First-principles data

At the r2SCAN-L level, the (10-11) D019 Ti3Sn surface (slab thickness = 6.9 Å) shows a work function of 3.5 eV.
At the vdW-DF3-opt2 level, a sheet of HfTaSe (P4/nmm) (3 layers) shows a work function of 4.2 eV.
At the DFT (LDA) level, the (110) MoRh2Zn surface (No. 123) (slab thickness = 7.9 Å) shows a work function of 5.0 eV.
According to DFT-PBEsol, the (100) Ta2Pd surface (No. 69) (slab thickness = 12.7 Å) has a work function of 4.1 eV.
According to DFT (r2SCAN), the (10-10) Zr3Ir2AuAl3 surface (No. 189) (slab thickness = 18.9 Å) has a work function of 4.0 eV.
According to HSE12s, the (001) Sc3BiTe2 surface (No. 71) (slab thickness = 18.6 Å) has a work function of 3.1 eV.
According to DFT-PBEsol, the (10-10) Zr6Ga2Al surface (No. 189) (slab thickness = 13.0 Å) has a work function of 3.8 eV.
At the HISS level, the (100) surface of Au3Ag5 (I-4m2) (4.1 Å film) shows a work function of 4.6 eV.
At the optPBE-vdW level, the (11-20) ordered In0.75Ga0.25N surface (No. 166) (slab thickness = 4.8 Å) (remark: doubtful) shows a work function of 4.8 eV.
At the hybrid DFT (HSE06) level, the (111) Zr3Sn surface (No. 221) (slab thickness = 12.7 Å) shows a work function of 4.1 eV.
At the hybrid DFT (HSE06) level, the (10-10) surface of hcp Ba (P63/mmc) (7.5 Å film) shows a work function of 2.3 eV. In the lab, Ba (phase not stated) shows a work function of 2.52 eV (approximate, surface-state dependent, photoelectric effect).
At the DFT-PBEsol level, a sheet of Pd5SnTe2 shows a work function of 4.3 eV.
According to r2SCAN+D3(BJ), the (001) Ti4C2O surface (No. 12) (slab thickness = 4.6 Å) has a work function of 4.7 eV.
At the hybrid DFT (HSE06) level, the (100) surface of Hf2TiNbN4 (I-4m2) (8.8 Å film) (remark: doubtful) shows a work function of 2.4 eV.
According to DFT (r2SCAN), the (100) surface of TlSe-type InGaSe2 (I4/mcm) (8.1 Å film) has a work function of 5.1 eV.
According to DFT-PBEsol, the (100) CuZn3Ga surface (No. 63) (slab thickness = 8.6 Å) has a work function of 4.6 eV.